First-principles data

We ran r2SCAN on InTaF<sub>5</sub> in Immm (remark: doubtful: it includes the strain energy of another functional's geometry) and found that its heat of formation is -2.32 eV/atom. As measured, Sc2O3 (C-type (bcc), Ia-3) has a formation enthalpy of -1909 kJ/mol (298.15 K). We ran PBEsol on A-type Sc<sub>2</sub>O<sub>3</sub> and found that its heat of formation is -3.55 eV/atom. When PbHfLaKO<sub>6</sub> in F-43m is calculated with PBE (remark: doubtful: it includes the strain energy of another functional's geometry), the heat of formation is -2.28 eV/atom. When Ag<sub>4</sub>SiCO<sub>6</sub> in C2 is calculated with PBE, the heat of formation is -0.89 eV/atom. When La<sub>2</sub>GeBr<sub>2</sub> in R-3m is calculated with MACE-MPA-0+D3(BJ) (machine-learned potential), the heat of formation is -1.68 eV/atom. When FeLaBa<sub>2</sub>O<sub>6</sub> in Fm-3m is calculated with MS2 (remark: doubtful: it includes the strain energy of another functional's geometry), the heat of formation is -2.58 eV/atom. In experiments on TiRh (phase not stated), the formation enthalpy is -143 kJ/mol, or -0.741 eV/atom (calorimetry at 1400 K, high-temperature mixing calorimetry). When B2 TiRh in Pm-3m is calculated with PBEsol, the heat of formation is -0.72 eV/atom. In experiments on Ni3Si (Pm-3m), the formation enthalpy is -35.5 kcal/mol, or -0.385 eV/atom (β', cubic). We ran PBE on β1-Ni<sub>3</sub>Si (remark: doubtful: it includes the strain energy of another functional's geometry) and found that its heat of formation is -0.44 eV/atom. We ran PW91 on FeCuSe<sub>2</sub> in R-3m (initialized in the R-3m phase) (remark: doubtful: it includes the strain energy of another functional's geometry) and found that its heat of formation is -0.04 eV/atom. When Mn2PCl in Cm is calculated with PBEsol, the heat of formation is -0.14 eV/atom. When PbBi2SnO6 in R3 is calculated with MACE-MPA-0 (machine-learned potential), the heat of formation is -1.42 eV/atom. When InLiTl<sub>2</sub>Cl<sub>6</sub> in P4/mmm is calculated with PET-OMat-S (machine-learned potential), the heat of formation is -1.35 eV/atom. We ran MS2 on ZrTaGe2 in Pmmm (remark: doubtful: it includes the strain energy of another functional's geometry) and found that its heat of formation is -0.38 eV/atom. We ran PBEsol on PbSi<sub>2</sub>CGe<sub>2</sub> in P3m1 and found that its heat of formation is 0.40 eV/atom. We ran LDA on SnGe3Se4 in Pm (remark: doubtful: it includes the strain energy of another functional's geometry) and found that its heat of formation is -0.25 eV/atom. When ordered PbSi<sub>0.5</sub>Ge<sub>1.5</sub> in P3m1 is calculated with PET-OMat-S (machine-learned potential), the heat of formation is 0.24 eV/atom. We ran r2SCAN on ordered PbS<sub>0.75</sub>Te<sub>0.25</sub> in R-3m and found that its heat of formation is -0.63 eV/atom. We ran r2SCAN on CuCdZn4O6 in Cm (remark: doubtful: it includes the strain energy of another functional's geometry) and found that its heat of formation is -1.32 eV/atom. When V<sub>3</sub>Ga<sub>3</sub>N<sub>8</sub> in P-6 is calculated with PET-OMAD-S (machine-learned potential), the heat of formation is -0.59 eV/atom. When MoTaCSi in R3m is calculated with SCAN (remark: doubtful: it includes the strain energy of another functional's geometry), the heat of formation is -0.17 eV/atom. We ran PBE on LuTaO4 in Pc (remark: doubtful: it includes the strain energy of another functional's geometry) and found that its heat of formation is -3.19 eV/atom. When Fe<sub>4</sub>C in Pm-3m (magnetic ordering: ferromagnetic) is calculated with rSCAN (remark: doubtful: it includes the strain energy of another functional's geometry), the heat of formation is 0.25 eV/atom. We ran PBE on cubic perovskite GeTiO<sub>3</sub> and found that its heat of formation is -1.96 eV/atom. When HfSiGe2 in P-4m2 is calculated with PET-OMat-S (machine-learned potential), the heat of formation is 0.36 eV/atom. When PbMgO<sub>2</sub> in P4mm is calculated with SevenNet-0+D3(BJ) (machine-learned potential), the heat of formation is -1.70 eV/atom. When ZrRb<sub>4</sub>Se<sub>4</sub> in P-43m is calculated with PBEsol, the heat of formation is -1.20 eV/atom. When Ge<sub>4</sub>WSiO<sub>8</sub> in P2/m is calculated with PBE (remark: doubtful: it includes the strain energy of another functional's geometry), the heat of formation is -1.52 eV/atom. When BaSrTi2O6 in P4mm is calculated with r2SCAN, the heat of formation is -3.44 eV/atom. We ran PBE+D3(BJ) on AlB<sub>5</sub>As<sub>6</sub> in Amm2 and found that its heat of formation is 0.50 eV/atom. We ran MACE-MPA-0 (machine-learned potential) on SnMgTe<sub>2</sub> in P4/mmm and found that its heat of formation is -0.54 eV/atom. When SnPbO<sub>2</sub>S in I4mm is calculated with SevenNet-0 (machine-learned potential), the heat of formation is -0.86 eV/atom. We ran PBE on SnHf<sub>2</sub>O<sub>6</sub> in P-3m1 (remark: doubtful: it includes the strain energy of another functional's geometry) and found that its heat of formation is -2.68 eV/atom.